Computed values

formula & functional & shortest nearest-neighbor distance across the interface [angstrom] & interface dipole barrier [eV] \\
\hline
P6$_{3}$/mmc V$_{2}$AlC(10$\bar{1}$0)/P4$_{2}$/mnm GeO$_{2}$(100) interface & r²SCAN+rVV10 & 1.76 & -1.40 \\
Fm-3m Ag(110) on Ia-3 Lu2O3(110) & r²SCAN+rVV10 & 2.34 & 1.35 \\
P42/mnm IrO2(110) on P-3m1 MgCl2(0001) & r²SCAN+rVV10 & 2.93 & 0.215 \\
Pm-3m NiAl(110) on P-1 In4Sn3O12(001) & r²SCAN+rVV10 & 1.81 & -0.0207 \\
Pm-3m NdCd(100) on Fm-3m NaCl(100) & r²SCAN+rVV10 & 2.93 & 1.20 \\
P$\bar{6}$m2 NbN(10$\bar{1}$0)/F$\bar{4}$3m ZnSe(110) interface & r²SCAN+rVV10 & 2.09 & -0.193 \\
P6$_{3}$/mmc Hf(0001)/P6$_{3}$/mmc Li$_{3}$P(10$\bar{1}$0) interface, lattice match 2 & r²SCAN+rVV10 & 2.67 & 2.61 \\
Fm$\bar{3}$m LaBi(100)/Fm$\bar{3}$m CaO(100) interface, lattice match 2 & r²SCAN+rVV10 & 2.30 & 1.77 \\
R-3m HgIn(11-20) on F-43m BP(110), fit 2 & r²SCAN+rVV10 & 2.29 & -1.49 \\
Fm$\bar{3}$m Ag(110)/Fd$\bar{3}$m ZnAl$_{2}$O$_{4}$(110) interface & r²SCAN+rVV10 & 2.27 & -0.312 \\
C2/m TiO(20$\bar{1}$)/F$\bar{4}$3m CdSe(110) interface & r²SCAN+rVV10 & 2.59 & -1.54 \\
P21/m MoTe2(001) on F-43m BeTe(110) & r²SCAN+rVV10 & 3.71 & 0.0812 \\